First-principles data

1. rhombohedral ordered NaO3I0.25Br0.75 in R3, no. 146: DFT-r2SCAN (remark: doubtful: it includes the strain energy of another functional's geometry) ΔE_mix vs. P213 NaO3Br and P213 NaO3I 3.297 meV atom⁻¹
2. rhombohedral ordered NaO3I0.75Br0.25 in R3, no. 146: DFT-PBEsol ΔE_mix vs. P213 NaO3Br and P213 NaO3I 4.199 meV atom⁻¹